Calculated properties

At the DD-r2SCAN level, a F_{i}-Mg_{Si} pair in 4H-SiC (on the hexagonal site of Si, net spin 1 μB at charge -2 and 0 μB at charge -3) (remark: one charge is never the lowest (negative U); the pair isn't bound at some charges; such values missed their lab check) shows a Franck–Condon relaxation energy in charge state -2 after a vertical transition from charge state -3 of 0.62 eV, a Huang–Rhys factor for lattice relaxation after the charge-state change -3 → -2, evaluated in charge state -2 of 12, an effective vibrational quantum ħΩ at charge -2 along the generalized coordinate Q between charge states -2 and -3 of 48 meV, a Franck–Condon relaxation energy in charge state -3 after a vertical transition from charge state -2 of 0.76 eV, a Huang–Rhys factor for lattice relaxation after the charge-state change -2 → -3, evaluated in charge state -3 of 12 and an effective vibrational quantum ħΩ at charge -3 along the generalized coordinate Q between charge states -2 and -3 of 59 meV.
At the HSE06 hybrid DFT level, La_{Ca} in cubic CaF2 (net spin 1 μB at charge 0 and 0 μB at charge -1, in a metastable form at charge -1) (remark: from an extrapolated curve; such values missed their lab check) shows a Franck–Condon relaxation energy in charge state -1 after a vertical transition from charge state 0 of 1.13 eV and a Huang–Rhys factor for lattice relaxation after the charge-state change 0 → -1, evaluated in charge state -1 of 26.
At the DD-r2SCAN level, a vanadium atom occupying a Si lattice site in orthorhombic Si2N2O [Cmc21] (net spin 2 μB at charge -1 and 3 μB at charge -2) (remark: such values missed their lab check) shows a Franck–Condon relaxation energy in charge state -1 after a vertical transition from charge state -2 of 1.23 eV, a Huang–Rhys factor for lattice relaxation after the charge-state change -2 → -1, evaluated in charge state -1 of 26, an effective vibrational quantum ħΩ at charge -1 along the generalized coordinate Q between charge states -1 and -2 of 41 meV, a Franck–Condon relaxation energy in charge state -2 after a vertical transition from charge state -1 of 1.14 eV, a Huang–Rhys factor for lattice relaxation after the charge-state change -1 → -2, evaluated in charge state -2 of 25 and an effective vibrational quantum ħΩ at charge -2 along the generalized coordinate Q between charge states -1 and -2 of 39 meV.
According to DD-r2SCAN, Zn_{Sn} in rutile SnO2 [P42/mnm] (net spin 3 μB at charge +1 and 2 μB at charge 0) (remark: the same atoms are lower as another defect; such values missed their lab check) has a Franck–Condon relaxation energy in charge state +1 after a vertical transition from charge state 0 of 1.16 eV, a Huang–Rhys factor for lattice relaxation after the charge-state change 0 → +1, evaluated in charge state +1 of 37, an effective vibrational quantum ħΩ at charge +1 along the generalized coordinate Q between charge states +1 and 0 of 26 meV, a Franck–Condon relaxation energy in charge state 0 after a vertical transition from charge state +1 of 1.27 eV, a Huang–Rhys factor for lattice relaxation after the charge-state change +1 → 0, evaluated in charge state 0 of 37 and an effective vibrational quantum ħΩ at charge 0 along the generalized coordinate Q between charge states +1 and 0 of 29 meV.
According to HISS, interstitial Ta in α-Al2O3 [R-3c] (net spin 1 μB at charge +4 and 0 μB at charge +3) (remark: the same atoms are lower as another defect; a lower electronic state was found; an unsure charge correction; such values missed their lab check) has a Franck–Condon relaxation energy in charge state +4 after a vertical transition from charge state +3 of 1.54 eV and a Franck–Condon relaxation energy in charge state +3 after a vertical transition from charge state +4 of 2.61 eV.
At the HSE06 hybrid DFT level, a Bi_{Si}-Bi_{Si} pair in diamond cubic Si [Fd-3m] (net spin 1 μB at charge +1 and 0 μB at charge 0) (remark: one charge is never the lowest (negative U); it has rearranged away from the named sites; the pair isn't bound at some charges; such values missed their lab check) shows a Franck–Condon relaxation energy in charge state +1 after a vertical transition from charge state 0 of 0.36 eV.
According to HSE06 hybrid DFT, B_{i} in cubic BN [F-43m] (net spin 1 μB at charge 0 and 0 μB at charge -1) (remark: such values missed their lab check) has a Franck–Condon relaxation energy in charge state 0 after a vertical transition from charge state -1 of 0.51 eV, a Huang–Rhys factor for lattice relaxation after the charge-state change -1 → 0, evaluated in charge state 0 of 3.7, an effective vibrational quantum ħΩ at charge 0 along the generalized coordinate Q between charge states 0 and -1 of 130 meV, a Franck–Condon relaxation energy in charge state -1 after a vertical transition from charge state 0 of 0.50 eV, a Huang–Rhys factor for lattice relaxation after the charge-state change 0 → -1, evaluated in charge state -1 of 3.6 and an effective vibrational quantum ħΩ at charge -1 along the generalized coordinate Q between charge states 0 and -1 of 130 meV.
At the DD-r2SCAN level, Se on O's site in monoclinic ZrO2 [P21/c] (on the O site with 4 Zr neighbours at a mean 2.21 Å, net spin 1 μB at charge +5 and 0 μB at charge +4) (remark: it has rearranged away from the named sites; one charge is never the lowest (negative U); an unsure charge correction; such values missed their lab check) shows a Franck–Condon relaxation energy in charge state +5 after a vertical transition from charge state +4 of 0.84 eV, a Huang–Rhys factor for lattice relaxation after the charge-state change +4 → +5, evaluated in charge state +5 of 21, an effective vibrational quantum ħΩ at charge +5 along the generalized coordinate Q between charge states +5 and +4 of 32 meV, a Franck–Condon relaxation energy in charge state +4 after a vertical transition from charge state +5 of 0.96 eV, a Huang–Rhys factor for lattice relaxation after the charge-state change +5 → +4, evaluated in charge state +4 of 23 and an effective vibrational quantum ħΩ at charge +4 along the generalized coordinate Q between charge states +5 and +4 of 34 meV.